With r2SCAN on r2SCAN+rVV10 geometries, we obtain for an O atom (in C3H9OSi; bonded to Si, and to Hf of the surface) of reacted SiMe3(OH) (split into C3H9OSi (on Hf) and H (on O)) on bare monoclinic HfO2(-111) (coverage 0.76 per nm²) (remark: other products may be lower) a Bader charge on O in the ground state of -1.48 e, a q_Bader(O) with the core hole (hole charge included) of -0.86 e and a change in adsorbate Bader electron population from the ground state to the core-hole state (overestimates electron transfer) of 0.25.
Calculations on an O atom (in C9H21O3Ti; bonded to C and Ti; one of 2 alike) of the adsorbed product of the step O-H* + Ti(OiPr)4 → O-Ti(OiPr)3* + iPrOH on OH-terminated m-ZrO2(001) (7.5 bridging OH nm⁻²) (coverage 0.93 per nm²) with r2SCAN on r2SCAN+rVV10 geometries (remark: the product may have lower forms) yield a Bader charge on O in the ground state of -1.16 e, a q_Bader(O) with the core hole (hole charge included) of -0.71 e, a change in adsorbate Bader electron population from the ground state to the core-hole state (overestimates electron transfer) of 0.21 and a highest minus lowest initial-state O 1s core-level shift (CLS) among like atoms of 0.11 eV.
Calculations on yttrium replacing lanthanum complexed with a vacant lanthanum site in hexagonal La2O3 (charge -3) with r²SCAN yield an O Bader charge (mean of 2 atoms, 3.8 Å from defect centre) of -1.42 e, an O Bader charge (mean of 2 atoms, 4.0 Å from defect centre) of -1.42 e, a Bader charge on a single O atom at 4.4 Å from the defect centre of -1.46 e, a Bader charge on a single O atom at 4.9 Å from the defect centre of -1.42 e, a Bader charge on a single O atom at 5.2 Å from the defect centre of -1.37 e and a Bader charge on a single La atom at 6.1 Å from the defect centre of 2.07 e.